First-principles data

rhombohedral cadmium tin telluride CdSnTe3 [R3m, no. 160], (11-20) facet, 6.6 Å film
functional: DFT (r2SCAN)
density of states within about 0.2 eV of the Fermi level: 0.447 states/eV per atom

tetragonal lithium manganese arsenide LiMnAs [P4/nmm, no. 129], (100) facet, 9.6 Å film
functional: DFT-PBE
remark: not the ground state
density of states within about 0.2 eV of the Fermi level: 0.472 states/eV per atom
spin polarisation near the Fermi level: -0.15 %
largest spin moment on one atom: 2.920 μB

CrB-type nickel monoboride
functional: DFT-PBEsol
density of states within about 0.2 eV of the Fermi level: 0.282 states/eV per atom
mean Fermi velocity: 4.844 10⁵ m/s

L12 NbZn3, (111) facet, 9.1 Å film
functional: DFT (r2SCAN)
density of states within about 0.2 eV of the Fermi level: 0.616 states/eV per atom

trigonal cobalt nickel silicide CoNi2Si6 [P-3m1, no. 164], (10-10) facet, 6.6 Å film
functional: revPBE
remark: doubtful
density of states within about 0.2 eV of the Fermi level: 0.519 states/eV per atom

Au-Ga compound AuGa, (001) slab, about 13 Å thick, with Al for the outermost Ga
functional: RPBE
density of states within about 0.2 eV of the Fermi level: 0.338 states/eV per atom

WO2 (tungsten dioxide), (110) slab, about 10 Å thick
functional: DFT (r2SCAN)
density of states within about 0.2 eV of the Fermi level: 0.353 states/eV per atom

Cu3Ti-type Cu3Sn, (100) facet, 4.3 Å film
functional: DFT-PBE
density of states within about 0.2 eV of the Fermi level: 0.513 states/eV per atom

L11 PtCo, (11-20) facet, 6.8 Å film
functional: DFT-PBE
density of states within about 0.2 eV of the Fermi level: 1.299 states/eV per atom
spin polarisation near the Fermi level: -62.22 %
largest spin moment on one atom: 2.012 μB

monoclinic titanium chromium nitride Ti3Cr2N5 [C2/m, no. 12]
functional: DFT (r2SCAN)
density of states within about 0.2 eV of the Fermi level: 0.262 states/eV per atom
spin polarisation near the Fermi level: -54.88 %
largest spin moment on one atom: 2.057 μB

YHg [Pm-3m]
functional: LDA (VWN)
density of states within about 0.2 eV of the Fermi level: 1.200 states/eV per atom
mean Fermi velocity: 3.135 10⁵ m/s

Si5C2Ge3 [I-4m2]
functional: optB88-vdW
density of states within about 0.2 eV of the Fermi level: 0.077 states/eV per atom